Computed values

When Ru4CoIr7 [C2] is calculated with r2SCAN, the mean density of states in a window of roughly ±0.4 eV centred on EF is 0.926 states/eV per atom.
We ran rev-vdW-DF2 on Ta2WVSe8 [P3m1] and found that its maximum spin magnetic moment on a single atom is 0.894 Bohr magnetons.
When Rb5CuBiP [R3m] is calculated with PBEsol, the mean atomic volume is 36.3 Å³ per atom.
We ran HSE06 on B4BiAsSb2 [Amm2] (-1.6% biaxial strain in the (001) plane) and found that its mean atomic volume is 17.0 Å³ per atom.